First-principles data

We ran r2SCAN+rVV10 on a surface Cu atom (bonded to 8 Cu, and to Si of the adsorbate; 0.1 Å above the adsorbate-free surface's top heavy atom; one of 2 alike) beside the adsorbed product of the step SiMe3(NMe2) → SiMe3* + NMe2* on uncovered (100) face of copper (surface coverage 0.99 nm⁻²) (remark: the product may have lower forms) and found that its shortest Cu–Cu bond length is 2.43 Å, its longest Cu–Cu bond length is 2.57 Å and its copper–silicon bond distance to the adsorbate is 2.56 Å.